First-principles data

According to MACE-MPA-0 (machine-learned potential), AuCuO2 (R-3m) has a volume of 14.6 Å^3/atom.

According to r2SCAN+rVV10, BiAsSTe2 (R3m) has a minimum optical phonon frequency ω_min at the Γ point (imaginary modes negative) of 31.51 1/cm.

At the rev-vdW-DF2 level, CuGe2SnO5 (P3m1) shows an a of 3.173 Å, a c-axis lattice parameter of 15.23 Å, a crystallographic density D_x of 5.096 g/cm3 and a nearest-neighbor distance averaged over all atoms of 2.021 Å.

At the PBEsol+SOC level, BaSrTi2O6 (R3m) (-1% biaxial strain in the (0001) plane) shows a volume of 12.1 Å^3/atom.

According to PBE, MgAu2SnSe4 (C2/m) has a volume of 24.3 Å^3/atom.

At the HSE06 level, HfSnO4 (Cmmm) (+2% biaxial strain in the (001) plane) shows a theoretical E_g^dir of 3.665 eV.

At the MACE-MPA-0 (machine-learned potential) level, NbWO5 (I4mm) (remark: without LO-TO splitting) shows a highest-frequency Γ mode without LO–TO splitting of 848 1/cm.

At the PBE level, CdSnSSe (P4/mmm) (on the lattice of PbSnSSe) shows a minimum optical phonon frequency ω_min at the Γ point (imaginary modes negative) of -123.7 1/cm.

According to PBE, CSi7 (Pm) (-4.5% uniaxial strain along [100]) has a volume of 17.1 Å^3/atom.

According to PBEsol, ordered Sn0.25Si0.75C (P3m1) (-3% biaxial strain in the (0001) plane) has a volume of 11.1 Å^3/atom.

According to r2SCAN+rVV10, filled skutterudite NaFe4Sb12 has an average DOS within approximately ±0.4 eV of the Fermi level of 0.386 states/eV per atom, a DOS spin polarization near E_F of -76.10 % and a highest spin moment of any atom of 1.120 μ_B. Measurements on NaFe4Sb12 (Im-3) find an ordered moment of 0.6 μB (filled skutterudite, powder, for Fe, 2 K, neutron diffraction).

At the PBEsol level, NbWTi2O8 (P2/m) shows an average DOS within approximately ±0.4 eV of the Fermi level of 0.489 states/eV per atom.

According to GW (G₀W₀@PBEsol), LiAgF2 (R-3m) has a theoretical E_g^dir of 4.015 eV.

At the r²SCAN level, Cu2AuIn2 (P3m1) (+2% biaxial strain in the (10-10) plane, other dimensions held) shows an average DOS within approximately ±0.2 eV of the Fermi level of 0.247 states/eV per atom.

According to r²SCAN, SrV2TlO6 (P4/mmm) has a total magnetic moment per atom of 0.11 Bohr magnetons per atom.

At the LDA level, Re3CuZn4 (Im-3m) (on the lattice of Mn3CuZn4) shows an average DOS within approximately ±0.4 eV of the Fermi level of 0.794 states/eV per atom.